First-principles data

According to LAK on r2SCAN geometries, an O atom (neighbours Ga at 1.88 Å (which has 5 O), Ga at 1.94 Å (5 O), Ga at 2.00 Å (4 O), Ga at 2.22 Å (5 O); 2.22 Å from the defect) at an O vacancy (charge +1; the missing O was bonded to 3 Ga; nearest metals Ga at 1.7 Å, Ga at 1.9 Å, Ga at 2.4 Å, Ga at 3.3 Å and Ga at 3.6 Å) in amorphous Ga2O3 (a-Ga2O3) (remark: not checked against measurements; a learned potential made the glass; this form is never the stable one in HSE06) has an isotropic ¹⁷O hyperfine constant a_iso of -85.0 MHz, a smallest-magnitude principal value of the ¹⁷O hyperfine tensor of -75.0 MHz, an intermediate-magnitude principal component of the oxygen-17 hyperfine interaction of -76.0 MHz and an oxygen-17 principal hyperfine parameter A of largest magnitude of -105 MHz.
According to HSE06 on r2SCAN geometries, an O atom (neighbours Zn at 1.88 Å (which has 4 O), Zn at 2.04 Å (4 O), In at 2.24 Å (6 O), In at 2.25 Å (5 O); 2.37 Å from the defect) at interstitial H (charge 0; as H on metal; nearest metals Zn at 1.8 Å, Zn at 2.0 Å, In at 2.3 Å, In at 3.0 Å and Zn at 3.1 Å) in amorphous In-Zn oxide (In:Zn = 1:3) (remark: a learned potential made the glass; the structure isn't a minimum in HSE06; this form is never the stable one in HSE06) has an isotropic ¹⁷O hyperfine constant a_iso of -33.8 MHz, a smallest-magnitude principal value of the ¹⁷O hyperfine tensor of -20.4 MHz, an intermediate-magnitude principal component of the oxygen-17 hyperfine interaction of -20.5 MHz and an oxygen-17 principal hyperfine parameter A of largest magnitude of -60.6 MHz.
At the LAK on r2SCAN geometries level, an O atom (neighbours Ga at 1.86 Å (which has 3 O), Ga at 1.89 Å (4 O), Zn at 2.02 Å (4 O); 3.23 Å from the defect) at an O vacancy holding one H (charge 0; as H on metal; the missing O was bonded to 2 Ga and 1 Zn; nearest metals Zn at 1.8 Å, Ga at 1.9 Å, Ga at 2.1 Å, Zn at 3.4 Å and Ga at 3.5 Å) in amorphous Ga-Zn oxide (Ga:Zn = 1:1) (remark: not checked against measurements; a learned potential made the glass; this form is never the stable one in HSE06) shows an isotropic ¹⁷O hyperfine constant a_iso of -50.6 MHz, a smallest-magnitude principal value of the ¹⁷O hyperfine tensor of -41.3 MHz, an intermediate-magnitude principal component of the oxygen-17 hyperfine interaction of -41.5 MHz and an oxygen-17 principal hyperfine parameter A of largest magnitude of -68.9 MHz.
At the LAK on r2SCAN geometries level, an O atom (neighbours Ga at 1.79 Å (which has 3 O), Zn at 1.91 Å (4 O), Zn at 1.94 Å (4 O); 3.23 Å from the defect) at an O vacancy (charge +1; the missing O was bonded to 1 Ga and 2 Zn; nearest metals Ga at 1.6 Å, Zn at 1.7 Å, Zn at 2.6 Å, Ga at 3.0 Å and Zn at 3.7 Å) in amorphous phase of In-Ga-Zn-O with 1:3:6 cation stoichiometry (remark: not checked against measurements; a learned potential made the glass; this form is never the stable one in HSE06) shows an isotropic ¹⁷O hyperfine constant a_iso of -23.2 MHz, a smallest-magnitude principal value of the ¹⁷O hyperfine tensor of -10.3 MHz, an intermediate-magnitude principal component of the oxygen-17 hyperfine interaction of -11.0 MHz and an oxygen-17 principal hyperfine parameter A of largest magnitude of -48.4 MHz.
According to HSE06 on r2SCAN geometries, an O atom (neighbours Zn at 1.91 Å (which has 3 O), In at 2.07 Å (5 O), In at 2.15 Å (3 O); 2.88 Å from the defect) at an O vacancy holding one H (charge 0; as H on metal; the missing O was bonded to 2 In, 1 Ga and 1 Zn; nearest metals Zn at 2.0 Å, Ga at 2.2 Å, In at 2.6 Å, In at 2.9 Å and Ga at 3.2 Å) in amorphous InGaZnO4 of low density (4.75 g/cm³) (remark: not checked against measurements; a learned potential made the glass; this form is never the stable one in HSE06) has an isotropic ¹⁷O hyperfine constant a_iso of -137 MHz, a smallest-magnitude principal value of the ¹⁷O hyperfine tensor of -127 MHz, an intermediate-magnitude principal component of the oxygen-17 hyperfine interaction of -127 MHz and an oxygen-17 principal hyperfine parameter A of largest magnitude of -155 MHz.
At the DFT-r2SCAN level, an O atom (neighbours Zn at 1.93 Å (which has 4 O), Zn at 1.95 Å (4 O), Zn at 1.96 Å (3 O), In at 2.29 Å (6 O); 3.34 Å from the defect) at an O vacancy (charge +1; the missing O was bonded to 1 In and 2 Zn; nearest metals Zn at 1.7 Å, Zn at 1.9 Å, In at 2.4 Å, In at 3.4 Å and Zn at 3.6 Å) in amorphous In-Zn mixed oxide with a molar In-to-Zn ratio of 1:1 (remark: not checked against measurements; a learned potential made the glass; it may ionize in a larger cell; this form is never the stable one in HSE06) shows an isotropic ¹⁷O hyperfine constant a_iso of -34.8 MHz, a smallest-magnitude principal value of the ¹⁷O hyperfine tensor of -25.3 MHz, an intermediate-magnitude principal component of the oxygen-17 hyperfine interaction of -25.5 MHz and an oxygen-17 principal hyperfine parameter A of largest magnitude of -53.6 MHz.
According to DFT-r2SCAN, an O atom (neighbours Zn at 1.99 Å (which has 4 O), In at 2.09 Å (4 O), In at 2.19 Å (5 O), Zn at 2.24 Å (5 O); 2.83 Å from the defect) at an O vacancy (charge +1; the missing O was bonded to 2 In, 1 Ga and 1 Zn; nearest metals Ga at 1.8 Å, In at 2.0 Å, Zn at 2.4 Å, In at 2.7 Å and In at 3.6 Å) in amorphous phase of In-Ga-Zn-O with 5:1:6 cation stoichiometry (remark: not checked against measurements; a learned potential made the glass; this form is never the stable one in HSE06) has an isotropic ¹⁷O hyperfine constant a_iso of -26.7 MHz, a smallest-magnitude principal value of the ¹⁷O hyperfine tensor of -16.3 MHz, an intermediate-magnitude principal component of the oxygen-17 hyperfine interaction of -16.4 MHz and an oxygen-17 principal hyperfine parameter A of largest magnitude of -47.3 MHz.
According to DFT-r2SCAN, an O atom (neighbours Ga at 1.85 Å (which has 4 O), Zn at 1.89 Å (4 O), In at 2.16 Å (4 O); 2.81 Å from the defect) at an O vacancy (charge +1; the missing O was bonded to 2 In and 2 Zn; nearest metals In at 2.0 Å, Zn at 2.1 Å, Zn at 2.3 Å, In at 2.8 Å and Zn at 3.2 Å) in amorphous In-Ga-Zn oxide (In:Ga:Zn = 1:3:2) (remark: not checked against measurements; a learned potential made the glass; this form is never the stable one in HSE06) has an isotropic ¹⁷O hyperfine constant a_iso of -110 MHz, a smallest-magnitude principal value of the ¹⁷O hyperfine tensor of -99.0 MHz, an intermediate-magnitude principal component of the oxygen-17 hyperfine interaction of -99.0 MHz and an oxygen-17 principal hyperfine parameter A of largest magnitude of -131 MHz.